Crystal & Functional & Remark & Binding energy of the free neutral atom to the sheet (positive if bound) [eV] \\
\hline
interstitial nickel within the layer of free-standing single-layer 2H-MoS$_2$ & r²SCAN+rVV10 & the same atoms are lower as another defect; not checked against measurements & -1.68 \\